Calculated properties

* InGaZnO4 (amorphous, quench rate = 3 K/ps), O atom (bonded to 2 In, 1 Ga and 1 Zn; 3.05 Å from the defect) at interstitial H (charge +1; as a hydroxyl; nearest metals Zn at 2.4 Å, In at 2.6 Å, In at 2.7 Å, Zn at 2.9 Å and Zn at 3.0 Å): HSE06 on r2SCAN geometries (remark: such values missed their lab check; a learned potential made the glass) quadrupole coupling C_Q of ¹⁷O 1.84 MHz